With DFT (r2SCAN), we obtain for Tl2HfO3 (Pnma) an elongation of the equilibrium shape of 2.67, a flatness of the equilibrium shape of 1.07, a share of the equilibrium shape on its main form of face of 64 %, a mean surface energy of the equilibrium shape of 0.30 J/m², a formation energy of a 5 nm particle of -2.173 eV per atom and a sphericity of the equilibrium shape of 0.78.
With DFT (r2SCAN), we obtain for VTi4Th2Ca2RbO16 (C2/c) an elongation of the equilibrium shape of 1.03, a flatness of the equilibrium shape of 3.6, a share of the equilibrium shape on its main form of face of 65 %, a mean surface energy of the equilibrium shape of 0.62 J/m², a formation energy of a 5 nm particle of -3.315 eV per atom and a sphericity of the equilibrium shape of 0.69.
With DFT (r2SCAN), we obtain for Ir2Ba4O9 (P-3m1) (remark: with most of the surface rearranged) an elongation of the equilibrium shape of 1, a flatness of the equilibrium shape of 1.78, a share of the equilibrium shape on its main form of face of 98 %, a mean surface energy of the equilibrium shape of 0.51 J/m², a formation energy of a 5 nm particle of -1.996 eV per atom and a sphericity of the equilibrium shape of 0.76.
With DFT (r2SCAN), we obtain for Ta68CsS8 (Cmmm) an elongation of the equilibrium shape of 1, a flatness of the equilibrium shape of 21.07, a share of the equilibrium shape on its main form of face of 91 %, a mean surface energy of the equilibrium shape of 0.28 J/m² and a sphericity of the equilibrium shape of 0.29.